DFT results

C2H6B2F2 (#2) by HSE06 hybrid DFT -> calculated electronic band gap 4.26 eV
Cs5SnAs2P (#14) by HSE06 hybrid DFT -> calculated electronic band gap 1.17 eV
Hf6CN5 (#12) by r2SCAN meta-GGA -> calculated electronic band gap 0.00 eV
magnesium aluminum hafnium nitride (MgAl4HfN6) (#8) by HSE06 hybrid DFT -> calculated electronic band gap 4.92 eV
MgP4Te (#7) by HSE06 hybrid DFT -> calculated electronic band gap 0.78 eV
ordered Cs2Hg1.5Cd1.5Te3S (#5) by HSE06 hybrid DFT -> calculated electronic band gap 2.13 eV
MgGa(CN2)N (P3m1) by r2SCANh -> calculated electronic band gap 3.88 eV
Po2Te (P4/mmm) by r2SCAN meta-GGA -> calculated electronic band gap 0.00 eV
Ba3SnS (R3c) by HSE06 hybrid DFT -> calculated electronic band gap 1.04 eV
Cd4ZnTe5 (R3m) by HSE06 hybrid DFT -> calculated electronic band gap 1.57 eV [observed: Cd0.8Zn0.2Te (alloy, F-43m): optical gap 1.57 eV (300 K, transmission cut-on energy, optical transmission)]
SnMoO2S2 (#156) by HSE06 hybrid DFT -> calculated electronic band gap 1.67 eV
ordered Mg0.125Cd0.875Te (#216) by HSE06 hybrid DFT -> calculated electronic band gap 1.76 eV
lanthanum bismuth hafnium oxide (LaBiHf2O7) (#9) by r2SCAN meta-GGA -> calculated electronic band gap 4.23 eV
CsMoOBr2F3 (#12) by HSE06 hybrid DFT -> calculated electronic band gap 2.32 eV
YSbTe4 (#129) by optB86b-vdW -> calculated electronic band gap 0.00 eV
rubidium lithium iodide (RbLi2I3) (#44) by HSE06 hybrid DFT -> calculated electronic band gap 4.74 eV
Dy2ScAlTeSe5 (Cm) by HSE06 hybrid DFT (remark: 4f levels left out) -> calculated electronic band gap 0.73 eV
Sr3PbSeS3 (#123) by HSE06 hybrid DFT -> calculated electronic band gap 1.61 eV
Cs3AlCH2Te2 (#61) by HSE06 hybrid DFT -> calculated electronic band gap 3.06 eV
cesium zirconium oxide (Cs2ZrO3) (#63) by DD-r2SCANH with spin-orbit coupling -> calculated electronic band gap 6.87 eV
baddeleyite-type TiO2 (P21/c) by HSE06+D3 -> calculated electronic band gap 3.85 eV [observed: TiO2 (anatase, I41/amd): band gap 3.3 eV]
ordered InAs0.25P0.75 (#186) by an optimally tuned hybrid with spin-orbit coupling -> calculated electronic band gap 1.16 eV
AuSbTe (#15) by HSE06 hybrid DFT -> calculated electronic band gap 0.47 eV
rock-salt HgSe (#225) by r2SCAN meta-GGA -> calculated electronic band gap 0.00 eV [observed: HgSe (F-43m): band gap 0.0 eV (zero-gap material)]